{"compound": "amorphous 76.1HfO2–8.7Ta2O5–15.2SiO2 (mol%)", "method": "r2SCAN+rVV10", "remark": "a learned potential made the glass", "phonon heat capacity Cv(100 K) in the harmonic approximation [J/(g K)]": 0.121, "phonon heat capacity Cv(150 K) in the harmonic approximation [J/(g K)]": 0.181, "phonon heat capacity Cv(200 K) in the harmonic approximation [J/(g K)]": 0.228, "phonon heat capacity Cv(250 K) in the harmonic approximation [J/(g K)]": 0.265, "phonon heat capacity Cv(300 K) in the harmonic approximation [J/(g K)]": 0.293, "phonon heat capacity Cv(400 K) in the harmonic approximation [J/(g K)]": 0.329}
{"compound": "amorphous Si33.33O66.67", "system": "Ge_Si, mean value for the sites sampled", "method": "HSE06", "remark": "this method missed its lab check; a learned potential made the glass; HSE06 spreads holes too much in silica; often inside a band", "unrelaxed charge transition level from E_VBM, -1 → -2 in the -1 geometry [eV]": 8.48, "Ec − E_vert(-1→-2) [eV]": -0.99}
{"compound": "amorphous 73.4ZnO–26.6In2O3 (mol%)", "method": "r2SCAN+rVV10", "remark": "a learned potential made the glass", "mass density [g cm⁻³]": 6.276, "E [GPa]": 102.035, "⟨CN_cation⟩": 4.721, "average bond length [Å]": 2.067, "ΔE_form [eV/atom]": -1.644}
{"compound": "amorphous 82.4HfO2–17.6Nb2O5 (mol%)", "method": "r2SCAN+rVV10", "remark": "a learned potential made the glass; this method failed its lab check; its conductivities tend to be low", "κAF(300 K) [W m-1 K-1]": 0.801, "thermal diffusivity at 300 K [mm²/s]": 0.325}